DFT results

Compound, Space group, System, Theory, Remark, Result
La-Cu-Zn compound La4CuZn, No. 123, -, HSE03, -, average volume per atom 30.7 Å³/atom
Al2 As1 In2 N3, No. 8, fixed In2Al2N3P cell, hybrid DFT (HSE06), -, calculated energy gap 0.00 eV
PtRh, P-6m2, -, hybrid DFT (HSE06), -, average volume per atom 14.5 Å³/atom
titanium aluminum boride (TiAlB4), No. 191, 1/1 SL, hybrid DFT (HSE06), -, calculated energy gap 0.00 eV
ReMn2Ga, Fm-3m, -, DFT (r2SCAN), "doubtful: the cells may be in different spin or electronic states, so their differences needn't come from the stated change", average volume per atom 12.2 Å³/atom
Cl2 Cs2 I2 Mg1, No. 139, uniaxially strained by -0.75% along [100], hybrid DFT (HSE06), -, calculated energy gap 4.49 eV
ordered MoIn0.5Ga0.5O3, No. 6, -, rVV10, -, magnetic moment per atom 0.40 μ_B/atom
vanadium molybdenum silicide (VMoSi4), No. 12, -, DFT (r2SCAN), -, mass density 5.531 g/cm3; average nearest-neighbour interatomic distance 2.560 angstrom; cell parameter a 8.402 angstrom; length of lattice vector b 3.168 angstrom; c-axis lattice parameter 6.310 angstrom; β angle of the conventional unit cell 112.0 °
PdAuAgCu, P4mm, -, PET-OMAD-S (machine-learned potential), -, "elastic stiffness constant C44 70.70 GPa; isotropic Poisson ratio (VRH) 0.372; speed of sound (longitudinal, polycrystalline) 3.956 km s⁻¹; speed of sound (shear waves, polycrystal) 1.786 km s⁻¹; θD from elastic constants 244.0 K"
potassium lithium thorium oxide (K2Li2ThO4), No. 12, -, DFT (r2SCAN), doubtful, hole conductivity effective mass (directional harmonic mean) 4.985 m₀
Ga1 Ge1 O3, No. 162, uniaxially strained by -3.6% along [11-20], DD-PBE0, -, calculated energy gap 5.03 eV
Ta-Mo compound TaMo5, No. 65, ε_biax = -1% in the (001) plane, EAM (force field), -, E_strained − E_unstrained 4.356 meV atom⁻¹; mean in-plane stress (negative in compression) -4.470 GPa
barium cadmium oxide (Ba2CdO3), No. 164, -, EV93, -, hole conductivity effective mass (directional harmonic mean) 1.022 m₀
Ca4Ga2Al, R-3m, -, DFT (PBEsol), -, minimum optical phonon frequency ω_min at the Γ point (imaginary modes negative) 88.15 cm^-1; basal-plane resistivity due to electron-phonon scattering at room temperature 34.72 μΩ-cm; phonon-limited electrical resistivity ρc at room temperature 50.42 μΩ-cm; dimensionless electron–phonon coupling λel-ph 0.299; 300 K electron mean free path 6.994 nm
HgPbSn2Te4, P2/m, -, DFT (PBEsol), without LO-TO splitting, maximum zone-center phonon frequency (no LO-TO splitting) 118 cm^-1
hafnium molybdenum titanium nitride (HfMoTi2N4), No. 47, -, DFT (r2SCAN), -, density of states N(E) averaged over approximately EF ± 0.2 eV 0.432 states/eV per atom